First-principles data

Formula, Space group, System, Method, Remark, Result
PdNb, -, "slab model of the (101) surface, slab thickness ca. 9 Å, Miller indices {111} in the underlying cubic lattice, Ta substitution at the outermost Nb positions", SCAN+rVV10, -, work function Φ 4.91 eV
GaCd2NaO4, I-42m, "O_i^× center, 40-atom supercell, elemental reference states", LDA, doubtful: it includes the strain energy of another functional's geometry, defect formation enthalpy ΔHf 0.78 eV